α-cristobalite SiO2(101) with 4.9 single silanols per nm², etch step (*CH2)SiF3 + HF(g) + NH3(g) → *CH3 + NH3(g) + SiF4(g) (HF breaking the last Si-C back bond, with NH3 as the proton's relay), 1.63 nm² cell / HSE06-D3(BJ)//r2SCAN+rVV10 (remark: r2SCAN+rVV10 missed its lab check on barriers; a barrierless path may exist; a higher saddle may lie on the way; a proton is already shared or passed in the adsorbed state; the saddle covers only a later part of the step) / ΔE‡ relative to the adsorbed reactants 1.59 eV